DFT results

Within r2SCAN, orthorhombic CoScZr [Fmmm, orthorhombic] is found to have a net moment of 0.00 μB/atom.
Within Boltzmann equation in PET-MAD, on a structure that the potential relaxed and DFT didn't, orthorhombic AgAlTe4Zn2 [Pmn21, orthorhombic] (temperature: 300) is found to have a mean lattice thermal conductivity at 300 K by the Boltzmann equation in a learned potential of 5.35 W/(m K), a lattice thermal conductivity in its best direction at 300 K by the Boltzmann equation in a learned potential of 5.80 W/(m K), a lattice thermal conductivity in its worst direction at 300 K by the Boltzmann equation in a learned potential of 5.05 W/(m K), a ratio of the best direction's lattice thermal conductivity to the worst's at 300 K by the Boltzmann equation in a learned potential of 1.15, a mean lattice thermal conductivity with one isotope of each element at 300 K by the Boltzmann equation in a learned potential of 5.42 W/(m K) and a mean width of the phonons, as a share of their frequency, at 300 K by the Boltzmann equation in a learned potential of 1.3 %.
Within r2SCAN, tetragonal Ag3BiMg4 [P4/mmm, tetragonal] is found to have a density of 6.47 g/cm³, an energy above competing phases of 73 meV/atom, a cohesive energy of 2.38 eV/atom and a states at Fermi level of 0.25 per eV per atom.
hexagonal ILa2Ni2 [P-6m2, hexagonal] was studied in r²SCAN+rVV10, where its net moment equals 0.00 μB/atom.
trigonal CO2Pa2 [P-3m1, trigonal] was studied in r2SCAN, where its density equals 11.43 g/cm³, its energy above competing phases equals 57 meV/atom, its cohesive energy equals 7.68 eV/atom and its states at Fermi level equals 0.46 per eV per atom.
Within r2SCAN, cubic Al7CuPt4 [P-43m, cubic] is found to have a density of 8.43 g/cm³, an energy above competing phases of 105 meV/atom, a cohesive energy of 5.16 eV/atom and a states at Fermi level of 0.43 per eV per atom.
trigonal C16CdCs4 [P-3m1, trigonal] was studied in PBEsol, where its density equals 3.00 g/cm³ and its states at Fermi level equals 0.42 per eV per atom.
Within HSE06, tetragonal AsBeLi [P4/nmm, tetragonal] is found to have a static permittivity of 14.9.